Within DFT-PBEsol, tetragonal Sr2Ti2Sb2OF2 [I4/mmm] (+1% equibiaxial strain in (001)) is found to have a density of states within about 0.2 eV of the Fermi energy of 0.413 states/eV per atom, a strain energy of 1.742 meV per atom and a mean in-plane stress σ∥ (positive = tensile) of 1.585 GPa.

trigonal Al2B2P3Sb [P3m1] was studied in DFT (r2SCAN), where its density of states within about 0.2 eV of the Fermi energy equals 0.193 states/eV per atom.

Within DFT (LDA), hexagonal Ga2GeN [P6_3/mmc] (3 GPa) is found to have a density of states within about 0.2 eV of the Fermi energy of 0.345 states/eV per atom.

Within DFT-PBEsol, RbReF6 [Fm-3m] (remark: doubtful: the average over energy may be far from the value at the Fermi level itself, and can even change the other way) is found to have a density of states within about 0.2 eV of the Fermi energy of 1.032 states/eV per atom.

rhombohedral Au2CuIn4 [R-3m] (same cell size and shape as Au2CuSn4) was studied in hybrid DFT (HSE06), where its density of states within about 0.2 eV of the Fermi energy equals 0.351 states/eV per atom.

1T-PdSe2 (uniaxial [0001] strain of -2.4%) was studied in DFT (LDA), where its density of states within about 0.2 eV of the Fermi energy equals 0.398 states/eV per atom, its mean magnitude of the group velocity on the Fermi surface equals 5.791 10⁵ m/s, its strain energy equals 2.256 meV per atom and its uniaxial tensile stress (negative in compression) equals -1.649 GPa.

Within rMS-RPBEl, L12 TmIn3 is found to have a density of states within about 0.2 eV of the Fermi energy of 1.965 states/eV per atom, a mean magnitude of the group velocity on the Fermi surface of 2.089 10⁵ m/s, a spin polarization near the Fermi level of -77.47 % and a largest local spin magnetic moment μ_spin of 1.364 μ_B.

Within DFT (LDA), tetragonal Sc2Ti2BiSb [I4mm] is found to have a density of states within about 0.2 eV of the Fermi energy of 1.200 states/eV per atom.